First-principles data

- GaF₃(011̄2) with a single extra GaF₃ formula unit, ligand transfer F* + Hacac → acac* + HF, which hands acac to the added Ga atom (originally bonded to 6 F), in-plane supercell area: 2.01 nm2: r²SCAN+rVV10 (remark: not checked against measurements; the product has a lower form) ΔE_r from isolated reactants to desorbed products -0.58 eV, E_des of the gaseous product 0.35 eV
- otherwise clean 1 ML Ge/Si(001)-(2×1), reaction AsH2* → AsH* + H* (decomposition of an adsorbed fragment; the group's H moves to a surface Ge atom that is two bonds from its site, and its As atom bonds to a surface Ge atom that is two bonds from its site) at the two atoms of one dimer (Ge-AsH2 and Ge-H), 2.36 nm² simulation cell: r²SCAN+rVV10 (remark: not checked against measurements; a bare dimer is flat rather than buckled in some state) reaction energy to the product at the most stable site found -0.38 eV
- AlH₃* + CuCl* → AlH₃Cl* + Cu* on Al/Cu-terminated η2-CuAl(001) (b < c < a setting): rev-vdW-DF2 (remark: this method puts whole depositions too far uphill) reaction energy for separately adsorbed reactants and products 0.06 eV
- SiBr₃* → SiBr₂* + Br* on Si-terminated HfSi(210) (b < c < a): RPBE//rev-vdW-DF2 (remark: not checked against measurements) reaction energy for separately adsorbed reactants and products -0.33 eV
- borophosphosilicate glass with a 3:2:14 molar ratio of boron to phosphorus to silicon (model composition Si₂₈B₆P₄O₇₅), reaction P-O + HCl → P-Cl + H-O of one molecule with one P-O bond, one typical site, d(P–O) = 1.56 Å, ∠P–O–Si = 147°, attacked P coordination 4 O, leaving O coordination 1 P + 1 Si: rev-vdW-DF2 on r²SCAN+rVV10 geometries (remark: the same calculation in r2SCAN+rVV10 missed its lab check on reaction energies; the glass is a bond-switching model) ΔE_rxn (vs. free molecule + empty glass, negative = favourable) 0.41 eV
- reaction NiCl2* → NiCl* + Cl* on Ni-terminated δ-Ni2Si(100) (axes b < a < c) precovered with 5.7 Cl per nm², periodic surface cell of 1.05 square nanometres: rev-vdW-DF2 (remark: this method puts whole depositions too far uphill; an adsorbed state may be short-lived; it may split as it lands) reaction energy for separately adsorbed reactants and products -0.10 eV
- SiH₃Cl* → SiH₃* + Cl*, Co/Si-terminated CoSi(100), 3.2 Me-amd nm⁻² precoverage, 1.56 nm² cell, Me-amd: N,N'-dimethylacetamidinate: optB88-vdW//rev-vdW-DF2 (remark: not checked against measurements; the surface itself rearranges; the layer rearranges into a higher form than its reference, and a lower one may exist; it may split as it lands; the layer rearranges into a lower form than its reference; the layer has a lower arrangement that the search missed) reaction energy for separately adsorbed reactants and products -0.81 eV
- Al(CH₂CHCH₂)I(ads) → AlI(ads) + CH₂CHCH₂(ads) on Ni₂Al₃(101̄1) with Al termination: rev-vdW-DF2 (remark: this method puts whole depositions too far uphill) reaction energy for separately adsorbed reactants and products -0.25 eV
- GeSe₂ in the amorphous state, reaction Se-Se + HBr → Se-Br + H-Se of one molecule with one Se-Se bond, at one 2.36 Å bond picked as typical, with the attacked Se bonded to 1 Ge and 1 Se, and the leaving Se to 1 Se and 1 Ge at an angle of 101° to the bond: PBE0-D3(BJ) on r²SCAN+rVV10 geometries (remark: the same calculation in r2SCAN+rVV10 missed its lab check on reaction energies; a learned potential made the glass) ΔE_rxn (vs. free molecule + empty glass, negative = favourable) 0.24 eV
- surface reaction BH₃_ads → BH₂_ads + H_ads on Ir(111) with 7.8 × 10¹⁴ cm⁻² of preadsorbed Cl, periodic surface cell of 1.03 square nanometres: rev-vdW-DF2 (remark: not checked against measurements; the layer rearranges into a higher form than its reference, and a lower one may exist; an adsorbed state may be short-lived; the search may have missed a lower arrangement of the layer) reaction energy for separately adsorbed reactants and products 0.12 eV
- reaction Rh(hfac)(CO)* → Rh(hfac)* + CO* on Rh(100), hfac: hexafluoroacetylacetonate: optB88-vdW//rev-vdW-DF2 (remark: this method puts whole depositions too far uphill; a bond is so stretched that an adsorbate may be little more than its pieces) reaction energy for separately adsorbed reactants and products 0.27 eV
- the reaction SiI3OC(CH3)(CHC(CH3)(O))* → SiI2OC(CH3)(CHC(CH3)(O))* + I* on Co/Si-terminated CoSi2(110): optB88-vdW//rev-vdW-DF2 (remark: not checked against measurements; a lower, chelated state may have been missed) reaction energy for separately adsorbed reactants and products -1.40 eV
- reaction cyclo[C(CH2CH3)CH2CH2CHCH]* → EtCpH* + H* on Al-terminated NiAl(100), EtCpH: 1-ethylcyclopentadiene: r²SCAN+rVV10//rev-vdW-DF2 (remark: not checked against measurements) reaction energy for separately adsorbed reactants and products -0.41 eV
- dissociation of adsorbed CH₃C(CH₃)NCH into adsorbed CH₃C(CH₂)NCH and H on Ni/Si-terminated NiSi(010) (b < a < c setting): rev-vdW-DF2 (remark: not checked against measurements) reaction energy for separately adsorbed reactants and products -0.24 eV
- Si₃H₈(ads) → SiH₃SiH₂SiH₂(ads) + H(ads) on Mo₃Si(110) (Si termination, Cl precoverage 8.9 nm⁻²), periodic surface cell of 1.35 square nanometres: rev-vdW-DF2 (remark: not checked against measurements; the surface itself rearranges; the layer rearranges into a higher form than its reference, and a lower one may exist; an adsorbed state may be short-lived) reaction energy for separately adsorbed reactants and products 0.22 eV
- unpassivated GaAs(110) surface, etch step (*As)2(*AsH)GaBr → the surface without it + GaBr(g) (GaBr leaving; once the site has reacted with 1 HBr), lateral cell size: 1.35 nm²: HSE06-D3(BJ)//r²SCAN+rVV10 (remark: not checked against measurements) reaction energy E_rxn with the separated products as the final state 3.11 eV, desorption energy of the gas-phase product 1.28 eV
- the reaction CH3O* → HCHO* + H* on Hf/N-terminated HfN(100): r²SCAN+rVV10//rev-vdW-DF2 (remark: not checked against measurements) reaction energy for separately adsorbed reactants and products 0.05 eV
- Si₄₀O₇₀ model of amorphous SiOₓ with x = 1.75, reaction Si-Si + NH3 → Si-NH2 + H-Si of one molecule with one Si-Si bond, single site chosen for a low-energy TS: bond length 2.37 Å, Si under attack bound to 3 O and 1 Si, departing Si bound to 3 O and 1 Si with angles of 107°, 110° and 112° to that bond: r²SCAN on r²SCAN+rVV10 geometries (remark: the same calculation in r2SCAN+rVV10 missed its lab check on reaction energies; the glass is a bond-switching model) ΔE_rxn (vs. free molecule + empty glass, negative = favourable) -0.49 eV
- SiH₃N(CH₃)₂(ads) → N(CH₃)₂(ads) + SiH₃(ads) on Si-terminated TiSi₂(111) (C54 phase) precovered with 8.8×10¹⁴ Si atoms/cm², periodic surface cell of 1.36 square nanometres: RPBE//rev-vdW-DF2 (remark: not checked against measurements) reaction energy for separately adsorbed reactants and products -0.51 eV
- Si(100)-(2×1), with one H on each dimer atom, reaction Si-H* + FeCp2 → Si-Fe(C5H5)* + CpH (ligand exchange on a hydrogen-ended surface), 1.18 nm² cell: RPBE//r²SCAN+rVV10 (remark: not checked against measurements; its electronic state is in doubt) reaction energy after desorption of the gaseous product, relative to the separated reactants 1.87 eV, product desorption energy -0.94 eV
- TaF₅* dissociation to TaF₄* + F* on the (110) face of Al-terminated Al₃Ta carrying 2.9 C₂H₅ per nm², periodic surface cell of 1.4 square nanometres: optB88-vdW//rev-vdW-DF2 (remark: this method puts whole depositions too far uphill) reaction energy for separately adsorbed reactants and products -0.10 eV
- surface reaction HCOOH_ads → HCOO_ads + H_ads on Ru(0001) with 9.8 × 10¹⁴ cm⁻² of preadsorbed O, periodic surface cell of 1.02 square nanometres: rev-vdW-DF2 (remark: not checked against measurements) reaction energy for separately adsorbed reactants and products -0.35 eV
- hydroxylated wurtzite ZnO(0001), with 5.6 bridging OH per nm², reaction O-SnI3* + H2O → O-SnI2(OH)* + HI (co-reactant's ligand exchange; following O-H* + SnI4 → O-SnI3* + HI; the grafted Sn is bonded to two O of the surface; one surface proton has also moved), 1.08 nm² cell: RPBE//r²SCAN+rVV10 (remark: not checked against measurements; other bonds change too; the polar slab has an unscreened field) reaction energy after desorption of the gaseous product, relative to the separated reactants 1.21 eV, E(adsorbed products) − E(separated reactants), before desorption 1.25 eV, product desorption energy -0.04 eV
- splitting of surface-bound CoCl₂ into surface-bound CoCl and Cl on the Al/Co-terminated (110) face of CoAl already carrying 5.5 C₂H₅ adsorbates per square nanometer, periodic surface cell of 0.91 square nanometres: rev-vdW-DF2 (remark: this method puts whole depositions too far uphill; the layer rearranges into a higher form than its reference, and a lower one may exist; the program warned about an electronic state; the search may have missed a lower arrangement of the layer) reaction energy for separately adsorbed reactants and products -1.13 eV
- Ge(111):H (1 H per top Ge), etch step (*Ge)GeF3 + F2(g) → *GeF + GeF4(g) (F2 breaking the last Ge-Ge back bond; once the site has reacted with 2 HF), lateral cell size: 1.25 nm²: rev-vdW-DF2//r²SCAN+rVV10 (remark: not checked against measurements; may include the relief of strain in an etched pit) relative energy of the separated products (separated reactants = 0) -5.33 eV
- step Mo(PF₃)₆* → Mo(PF₃)₅* + PF₃* on the tetragonal polymorph of MoSi₂, (110) facet, Mo/Si-terminated: optB88-vdW//rev-vdW-DF2 (remark: this method puts whole depositions too far uphill) reaction energy for separately adsorbed reactants and products -1.50 eV
- SiBCN (amorphous, 8 at% H, model formula Si₂₈B₂₄N₅₄C₈H₁₀), reaction Si-N + CH3OH → Si-OCH3 + H-N of one molecule with one Si-N bond, lowest-lying among such bonds considered: r²SCAN on r²SCAN+rVV10 geometries (remark: the same calculation in r2SCAN+rVV10 missed its lab check on reaction energies; the glass is a bond-switching model; this glass's gap and easiest reactions may be those of defects) ΔE_rxn (vs. free molecule + empty glass, negative = favourable) -1.87 eV
- Zn₂SiO₄ in the amorphous state, reaction Zn-O + HF → Zn-F + H-O of one molecule with one Zn-O bond, one representative site: d(Zn–O) = 2.09 Å, attacked Zn neighbors 4 O, leaving O neighbors 1 Si + 3 Zn, ∠Zn–O–X = 89°, 104°, 121° from this bond: r²SCAN+rVV10 (remark: this method missed its lab check on reaction energies; a learned potential made the glass; other bonds change too; the search is unsure in glasses with a metal; the molecule falls apart with no barrier) ΔE_rxn (vs. free molecule + empty glass, negative = favourable) 0.32 eV
- α-cristobalite SiO₂(101) at a hydroxyl coverage of 4.9 nm⁻² (one OH per silanol Si), reaction O-InEt2* + NH3 → O-InEt(NH2)* + C2H6 (co-reactant's ligand exchange; following O-H* + InEt3 → O-InEt2* + C2H6; the grafted In is bonded to one O and one OH of the surface), computational cell spanning 1.63 nm^2: r²SCAN+rVV10 (remark: not checked against measurements) ΔE from infinitely separated reactants to infinitely separated products -0.64 eV, reaction energy from separated reactants to separated products at the most favorable site found -0.73 eV, energy of reaction with all products still adsorbed, relative to the isolated reactants -0.91 eV, gaseous product desorption energy 0.26 eV
- the reaction Mo(NH3)(PF3)4* → Mo(PF3)4* + NH3* on Mo/N-terminated β-Mo2N(001): r²SCAN+rVV10//rev-vdW-DF2 (remark: this method puts whole depositions too far uphill; the program warned about an electronic state) reaction energy for separately adsorbed reactants and products -1.69 eV
- surface reaction CHCHCHCHCHCH_ads → CHCHCHCHCCH_ads + H_ads on single-crystal W(110): optB88-vdW//rev-vdW-DF2 (remark: not checked against measurements) reaction energy for separately adsorbed reactants and products -0.90 eV
- reaction MoO2(acac)2* + H* → MoO2(acac)* + Hacac* on Mo(321), Hacac: acetylacetone (enol), acac: acetylacetonate: rev-vdW-DF2 (remark: this method puts whole depositions too far uphill) reaction energy for separately adsorbed reactants and products -0.64 eV